DFT results

compound, symmetry, system, method, remark, result
O vacancy in the interfacial region of orthorhombic Hf0.5Zr0.5O2(100) on amorphous Al2O3, -, "site in the amorphous Al2O3 film, 2.9 Å off interface 2, CN = 3 (Al)", r2SCAN, one site in one model; shallow levels aren't counted; a lower structure may be missing, favoured charge state with the Fermi level at the valence band edge of orthorhombic Hf0.5Zr0.5O2 2 e; favored charge state at E_F = E_C of orthorhombic Hf0.5Zr0.5O2 0.00 e
amorphous silicon oxycarbide with 9% C and no H (modelled as Si42C10O64), -, "reaction Si-O + H2S → Si-SH + H-O of one molecule with one Si-O bond, at one 1.67 Å bond picked for a low transition state and for a low product, with the attacked Si bonded to 4 O, and the leaving O to 2 Si at an angle of 133° to the bond", rev-vdW-DF2 on r2SCAN+rVV10 geometries, not checked against measurements; the glass is a bond-switching model, initial-state energy (molecule next to the bond) referenced to the free gas and the bare glass -0.46 eV
ζ-Nb2O5, -, point defect Ru_i, DD-RSH-CAM, a lower state may be missing; less sure for a partly filled d or f shell; this method missed its lab check, (2+/+) level's depth below the conduction band minimum 0.55 eV
wurtzite OZn, -, "point defect Co_Zn, net magnetization 4 μB (q = +1), 3 μB (q = 0)", HSE06, "from an extrapolated curve; such barriers missed their lab check, and real ones can be far lower", "ΔE_b for hole capture, q = 0 (classical, from potential energy curves along the configuration coordinate) 0.01 eV"
clean InP(110), -, "etch step (*Cl)(*PCl)InCl2 → the surface without it + InCl3(g) (InCl3 leaving; once the site has reacted with 3 Cl2), periodic surface cell, 1.47 nm² in area", HSE06-D3(BJ)//r2SCAN+rVV10, not checked against measurements; it's only for a move to another site, surface reaction energy before product desorption 0.00 eV
polar o-ZrO2 with 6.25% of the cations replaced by Sn, -, "in-plane lattice fixed to the polar phase's (111) plane at 0% biaxial strain, most stable orientation of this phase, one Zr30Sn2O64 special quasirandom structure", r2SCAN+rVV10, not checked against measurements, calculated bandgap energy (counting any defect levels) 4.21 eV
perovskite superlattice with BaTiO3 and BaZrO3 layered parallel to the (110) plane, -, "2 and 2 cation planes in turn, stress-free, space group Pma2, pseudocubic axes a ≤ b", PBEsol, not checked against measurements, cell parameter a 4.059 Å; b lattice parameter 4.059 Å; unit-cell edge length c 4.158 Å; volume per f.u. 68.51 Å3; average M–X–M angle between connected octahedra 175.4 degrees; maximum lattice angle deviation from 90° 0.1 degrees
cadmoselite (CdSe), -, point defect Ni_Cd, r2SCAN+rVV10 with HSE06 band edges, this method missed its lab check, q_max (stable charge states) 1 e; q_min (lowest stable charge state) 0.00 e
TiSi2, Cmcm, "Bi on Si's site, the lowest of the inequivalent sites, rich limits set by the pure elements or spontaneous vacancies, ignoring other compounds", RPBE on r2SCAN geometries, not checked against measurements, heat of solution of bulk bismuth at the Ti-rich limit 2.24 eV; heat of solution of bulk bismuth at the Si-rich limit 2.93 eV
amorphous ternary oxide containing indium and zinc in a mole ratio of 5 to 1, -, "Zn atom (bonded to 5 O at 2.00 to 2.32 Å), pristine, quenched model 7", r2SCAN with semicore states, such values missed their lab check; a learned potential made the glass, ⁶⁷Zn quadrupole coupling constant (C_Q) 25.7 MHz
gaseous VCl3(NEt2)⁻, -, "triplet, anion of: trichloro(diethylamido)vanadium", r2SCAN-D4//ωB97X-D3(BJ), "the singlet is spin-contaminated, so the true gap is probably about twice this", ΔE(triplet → singlet) excluding zero-point energy 0.61 eV
bare h-La2O3(0001), -, "F atom (bonded to 2 La of the surface) of reacted SF6 (split into F4S (on La) and 2 × F (on La)), at a coverage of 0.83/nm²", HSE06 ΔSCF on r2SCAN+rVV10 geometries, "not checked against measurements; other products may be lower; a little less sure, as it converged slowly", F 1s binding energy shift relative to F bonded to S in gas-phase SF6 -6.34 eV